{"formula": "intermetallic Ba₄IrPb₁₂", "sg": "Im3̄m, No. 229", "xc": "GGA-PBEsol", "modulus of rigidity [GPa]": 21, "Young modulus [GPa]": 53}